HSE06 hybrid DFT gives oxygen vacancy with incorporated hydrogen near the interface between amorphous HfO2 and the amorphous In2O3 beneath it (2.0 Å into the a-HfO2 from interface 1) (remark: one site in one model; includes a wider rearrangement of the stack; a lower structure may be missing; the passivant doesn't stay bonded at the defect; not checked against measurements) a binding energy relative to interstitial H 5.4 Å into amorphous HfO2, bound positive, Fermi level at the amorphous In2O3 valence band edge of 0.32 eV and a binding energy (positive if bound) relative to interstitial H 5.4 Å into the amorphous HfO2, Fermi level at the CBM of amorphous In2O3 of 0.32 eV.